Computed values

crystal & case & method & ground-state Bader charge of Zr [e] & atoms-in-molecules (AIM) charge on Zr with the core vacancy present and its charge counted [e] \\
\hline
ZrO2(-111) (monoclinic, hydroxylated, 2.3 terminal OH + 2.3 bridging OH + 2.3 H2O per nm²) & surface Zr atom (bonded to 6 O; 2.1 Å below the surface's top heavy atom; one of 3 alike) & r2SCAN on r2SCAN+rVV10 geometries & 2.65 & 2.70 \\